Computed values

## a Ga vacancy near the interface of pseudomorphic Al0.5Ga0.5N on GaN(0001), 1.0 Å into the Al0.5Ga0.5N from interface 2, the N face, (000-1), of GaN against Al0.5Ga0.5N, at a site bonded to 4 N
HISS results
remark: one site in one model; a metastable level in HSE06; the defect moves or rebonds away from this site; a broken-symmetry spin state; the same calculation in HSE06 missed its lab check
trap energy ET − EV for the +2/+1 transition, with respect to the GaN valence band: 0.02 eV

## near-interface interstitial O atom in the SiO₂-on-GaN(11̄00) stack, d = 0.5 Å from interface 1 into a-SiO₂, bonding: 2 Si (q = 0), 2 Si (q = -2)
HISS results
remark: one site in one model; a metastable level in HSE06; the defect moves or rebonds away from this site; the same calculation in HSE06 missed its lab check
trap energy ET − EV for the 0/-1 transition, with respect to the GaN valence band: 3.81 eV

## near-interface interstitial O atom in the Al₂O₃-on-GaN(0001) stack, 3.2 Å into the GaN from interface 1, the Ga face, (0001), of GaN against Al2O3, bonded to 4 Ga at charge +2, bonded to 2 Ga + 1 N at charge 0
HISS results
remark: one site in one model; a metastable level in HSE06; includes a wider rearrangement of the stack; the defect moves or rebonds away from this site; the same calculation in HSE06 missed its lab check
trap energy ET − EV for the +2/+1 transition, with respect to the GaN valence band: 1.66 eV
trap energy ET − EV for the +1/0 transition, with respect to the GaN valence band: 1.47 eV

## nitrogen vacancy (V_N) in the vicinity of the HfO₂/GaN(0001) interface, Ga-face GaN(0001)/HfO₂, interface no. 1, 1.5 Å on the GaN side
r2SCAN results
remark: one site in one model; a metastable level in HSE06; the same calculation in HSE06 missed its lab check
trap energy ET − EV for the 0/-1 transition, with respect to the GaN valence band: 2.07 eV

## near-interface interstitial H atom in the Al₂SiO₅-on-GaN(0001) stack, a-Al₂SiO₅/GaN(0001̄) (N face) interface 2, 2.3 Å into the a-Al₂SiO₅, 2 O bonded at q = +1, 1 Al bonded at q = -1
TASK results
remark: one site in one model; the same calculation in HSE06 missed its lab check
trap energy ET − EV for the +1/-1 transition, with respect to the GaN valence band: 2.19 eV

## Ga vacancy with added 2 H near the interface of pseudomorphic Al0.25Ga0.75N on GaN(0001), 4.2 Å into the Al0.25Ga0.75N from interface 1, the Ga face, (0001), of GaN against Al0.25Ga0.75N
r2SCAN results
remark: one site in one model; the same calculation in HSE06 missed its lab check
trap energy ET − EV for the 0/-1 transition, with respect to the GaN valence band: 0.71 eV